## TiN(111) with a monolayer of O occupying the next N sites and an H:O ratio of 1:3 in that layer, versus amorphous HfO2 with 6.7 OH per nm², initial uptake of tetrakis(dimethylamido)hafnium after the inhibitor butanethiol (100 Pa; a full layer wherever it stays), precursor partial pressure 10 Pa
transition-state theory on r²SCAN+rVV10 (no better than guessing on published processes) results
remark: this method missed its lab check on sticking probabilities; first steps on ideal surfaces, not a film's selectivity; one patch of a glass that a learned potential made; the limits are for a further step that takes 1 s or no time; this approach missed its lab check on selectivity; uptake on HfO2 may be too low; uptake on oxidised TiN is rough
lower limit of log10(uptake rate on oxidized TiN / uptake rate on HfO2) at 150 °C: 0.0
lower limit of log10(uptake rate on oxidized TiN / uptake rate on HfO2) at 250 °C: 0.0
upper limit of the common logarithm of the ratio of the uptake rate on oxidized TiN to that on HfO2 at 150 °C: 4.4
upper limit of the common logarithm of the ratio of the uptake rate on oxidized TiN to that on HfO2 at 250 °C: 5.7